Computed values

formula; space group; theory; result
hexagonal YAuSi; P6₃/mmc, #194; r2SCAN meta-GGA; "calculated density 8.40 g cm⁻³; formation energy ΔEcp relative to the most competing phases -29 meV/atom; cohesion energy 4.99 eV/atom; density of states at the Fermi level 0.44 per eV per atom"
hexagonal NbBe₅; P6/mmm, #191; r2SCAN meta-GGA; atomic volume 9.5 Å³ per atom
monoclinic Sr₃Fe₃O₈; C2/m, #12; r2SCAN+U+rVV10; "calculated density 5.31 g cm⁻³; formation energy ΔEcp relative to the most competing phases 26 meV/atom; density of states at the Fermi level 0.02 per eV per atom"
orthorhombic Ni₂PtO₄; Cmmm, #65; r2SCAN+U; "calculated density 8.20 g cm⁻³; formation energy ΔEcp relative to the most competing phases 28 meV/atom"
orthorhombic Li₂SiO₃; Cmc2₁, #36; r2SCAN+rVV10; magnetic moment 0.00 μ_B/atom
trigonal Ba₉FeO₁₀; P3̄m1, #164; r2SCAN+U; magnetic moment 0.00 μ_B/atom
triclinic Li₂ZrSiO₅; P1̄, #2; r2SCAN meta-GGA; atomic volume 11.5 Å³ per atom
tetragonal Y₂GeTe; I4₁/amd, #141; DFT (PBE); formation enthalpy -1.18 eV/atom
orthorhombic RbGe₂Br₅; Ama2, #40; r2SCAN+rVV10; formation enthalpy -0.93 eV/atom
lucabindiite (KAs₄O₆Cl); -; r2SCAN+rVV10; "calculated density 3.76 g cm⁻³; formation energy ΔEcp relative to the most competing phases -12 meV/atom; cohesion energy 4.11 eV/atom"
orthorhombic CrSbO₃; Pnma, #62; r2SCAN+U; "largest atomic magnetic moment 2.44 μ_B; net magnetization 0.00 T; energy of the lowest non-ferromagnetic order relative to the ferromagnetic state -4 meV per magnetic atom"
tetragonal NaGaTe₂; I4̄2d, #122; DFT (PBE); "calculated density 4.11 g cm⁻³; formation energy ΔEcp relative to the most competing phases -3 meV/atom; cohesion energy 2.73 eV/atom"